First-principles data

At the HSE06 level, tetragonal LiNbIrAl (P-42m, #111) shows an average volume per atom of 14.6 Å^3/atom.
At the SG4 level, rhombohedral Y<sub>3</sub>B (R-3m, #166) shows an average volume per atom of 25.8 Å^3/atom.